MgZnSe₂ (P4̄m2, No. 115), Bi incorporated on the Mg sublattice, ordered alloy
functional: HSE06
remark: spin-orbit coupling matters here, and is left out; a lower state may be missing; the host's gap may be too narrow
(0/+) thermodynamic transition level above the valence band edge: 2.32 eV
(0/+) thermodynamic transition level below the conduction band edge: 0.62 eV

In3AlAs4 (P-43m), interstitial Pd, an ordered alloy
functional: G0W0 from r²SCAN + r²SCAN+rVV10 relaxation energies
remark: a lower state may be missing; spin-orbit coupling matters here, and is left out; less sure for a partly filled d or f shell; not converged with the cell's size; not checked against measurements
(0/+) thermodynamic transition level above the valence band edge: 0.19 eV